Simulation summary

When the recoil ejection of InF from the surface of initially bare amorphous InGaZnO4, then modified (O replaced by 2 F: 0.9 per nm²) (kick along the outward normal to the group InF as a whole with ligands that it shared with its neighbours, which has 3 In-O and 1 F-Ga bonds to the surface and whose In lies 1.10 Å below the highest atom, 1.16 nm² cell at 0 K, one trajectory after a recoil of 13.1 eV) is calculated with r2SCAN molecular dynamics (remark: a learned potential made the glass), the local moment μ(InF) (within atomic spheres, t = 132.43 fs) is 0.32 Bohr magnetons and the local moment μ(InF) (within atomic spheres, t = 174.42 fs) is 0.12 Bohr magnetons.